rhombohedral CaBi₂HfO₆ [R3, No. 146], -2.4% biaxial strain parallel to (0001) by DFT (PBEsol) => energy relative to the unstrained cell 12.53 meV/atom, mean in-plane stress, positive in tension -5.749 GPa
tetragonal Ba₂AgCu [P4/mmm, No. 123] by MS1 => density of states within about 0.2 eV of the Fermi level 0.942 states/eV per atom